Calculated properties

hexagonal KNbSe2 (P6_3/mmc) / r2SCAN / calculated lowest direct bandgap: 1.09 eV
V4SiAs4 (P4/mmm) / r2SCAN+rVV10 / average volume per atom: 16.4 A^3/atom
LaInSe3 (C2/m) / r2SCAN+rVV10 / density: 5.60 g/cc / energy of cohesion: 4.43 eV/atom [experimental value: LaInSe3 (hexagonal): density 5.78 g/cm³ (directly measured density, not X-ray)]
rhombohedral INaO3 (R3c) / HSE06 / calculated electronic band gap: 3.96 eV
orthorhombic InMg4PSe4 (Pmn2_1) / r2SCAN+rVV10 / calculated lowest direct bandgap: 1.36 eV
monoclinic Ag2CdGeO4 (Pc) / r2SCAN / total magnetic moment per atom: 0.00 Bohr magnetons per atom
K8Ag2MoS8 (C2), (010) surface / r2SCAN (remark: may be polar) / E_surf: 0.21 J m-2
monoclinic CuO6V2Zn (C2) / r2SCAN+U / E_form: -1.98 eV/atom
triclinic BiMoSbSe5 (P1) / r2SCAN+rVV10 / average volume per atom: 27.8 A^3/atom
orthorhombic AlN5Si3 (Cmc2_1) / r2SCAN / total magnetic moment per atom: 0.00 Bohr magnetons per atom
orthorhombic Mg2O3Sr (Pmm2) / r2SCAN / E_form: -2.83 eV/atom
orthorhombic LaMgN3Ti (Pna2_1) / r2SCAN / total magnetic moment per atom: 0.00 Bohr magnetons per atom
trigonal BaFe4MgO8 (P-31m), start: r²SCAN / spin-polarised G0W0 from r2SCAN (with r2SCAN+U's spin-orbit coupling added) / Eg (r²SCAN+G₀W₀+SOC): 4.17 eV / exchange splitting of the conduction band edge from G0W0 on top of r2SCAN including spin-orbit coupling: 0.00 eV / onset of unoccupied d states measured from the conduction band bottom (G0W0+SOC, r2SCAN starting point): 0.00 eV
trigonal O2Zn3 (P3m1) / r2SCAN / E_form: -1.26 eV/atom
Sc4ZrN2 (I4/mmm) / r2SCAN / total magnetic moment per atom: 0.00 Bohr magnetons per atom
tetragonal Al2Mn2Th (I4/mmm) / r2SCAN / bulk elastic modulus: 84 GPa
pyrite-type NiS2 (Pa-3) / r2SCAN / calculated lowest direct bandgap: 0.82 eV
orthorhombic MoN5Y3 (Pnma) / r2SCAN / average volume per atom: 15.2 A^3/atom
trigonal MgRh3Sb4 (P-3m1), no spin / r2SCAN+rVV10 / E_form: -0.47 eV/atom
tetragonal Br5Ga3 (I4_1/acd) / r2SCAN+rVV10 / density: 4.19 g/cc / ΔE vs. competing phases: -24 meV per atom / energy of cohesion: 2.87 eV/atom
Ge3O5 (P21/c) / r2SCAN+rVV10 / density: 5.76 g/cc / ΔE vs. competing phases: 36 meV per atom / energy of cohesion: 5.05 eV/atom
Hg4SiO4 (P-421c) / r2SCAN+rVV10 / total magnetic moment per atom: 0.00 Bohr magnetons per atom
monoclinic MoO5Tc (C2) / r2SCAN+U / average volume per atom: 14.6 A^3/atom
rhombohedral LiO2(01-15) (R-3m) / r2SCAN / vacuum work function: 5.37 eV